Simulation summary

With r2SCAN+U, we obtain for LaCrO₄Cl (C2/m, monoclinic) a crystallographic density Dx of 3.79 g cm⁻³ and an energy above the convex hull of competing phases of -21 meV atom⁻¹. With r2SCAN+rVV10, we obtain for Mg₂ZnTe₃ (Cc, monoclinic) a crystallographic density Dx of 4.35 g cm⁻³, an energy above the convex hull of competing phases of 14 meV atom⁻¹ and a cohesive energy per atom of 2.97 eV/atom. Calculations on BaCr₂(P₂O₇)₂ (P-1, triclinic) with r2SCAN+U yield a crystallographic density Dx of 3.54 g cm⁻³ and an energy above the convex hull of competing phases of -37 meV atom⁻¹. With r2SCAN+rVV10, we obtain for Bi₃SbS₆ (P2₁/m, monoclinic) a crystallographic density Dx of 6.24 g cm⁻³, an energy above the convex hull of competing phases of 3 meV atom⁻¹ and a cohesive energy per atom of 3.31 eV/atom. Calculations on ordered V₃Ge₀.₅Si₀.₅ (Pm-3, cubic) with r²SCAN yield a crystallographic density Dx of 6.48 g cm⁻³, an energy above the convex hull of competing phases of -1 meV atom⁻¹, a cohesive energy per atom of 5.02 eV/atom and a Fermi-level density of states of 1.13 per eV per atom. With r²SCAN, we obtain for K₃Cu₃P₂ (R-3m, rhombohedral) a crystallographic density Dx of 3.32 g cm⁻³, an energy above the convex hull of competing phases of -39 meV atom⁻¹ and a cohesive energy per atom of 3.04 eV/atom. With r²SCAN, we obtain for ZnGaAlO₄ (Imma, orthorhombic) a crystallographic density Dx of 5.42 g cm⁻³, an energy above the convex hull of competing phases of 8 meV atom⁻¹ and a cohesive energy per atom of 5.18 eV/atom. With r2SCAN+rVV10, we obtain for K₂Nb₃Cl₉ (C2/m, monoclinic) a crystallographic density Dx of 3.23 g cm⁻³, an energy above the convex hull of competing phases of -33 meV atom⁻¹ and a cohesive energy per atom of 4.26 eV/atom.